Calculated properties

CrHfN in No. 129, +2% axial strain in the [001] direction | HSE06 | volume: 12 Å^3/atom
Tl₃TeO₃F₃ in No. 146 | r²SCAN | volume: 19 Å^3/atom